Task: estimate the r2SCAN result for the (101) facet of Ag2 O7 Te2 (Imma) (terminated by a half-occupied layer of O, with O beneath).
Answer: work function 5.88 eV

Task: estimate the r2SCAN result for the (100) facet of V1 Zn3 (P4/mmm) (VZn-terminated, with 2 Zn beneath).
Answer: work function 4.13 eV

Q: What does r2SCAN give for the (10$\bar{1}$0) facet of Mg5 Pd2 (P6$_{3}$/mmc) (terminated by 2 Mg, with Mg beneath)?
A: The work function is 3.42 eV.

Task: estimate the r2SCAN result for the (0001) facet of Ni1 Pt2 Sc4 Zn1 (R$\bar{3}$m) (terminated by a half-occupied layer of Zn, with Sc beneath).
Answer: work function 3.35 eV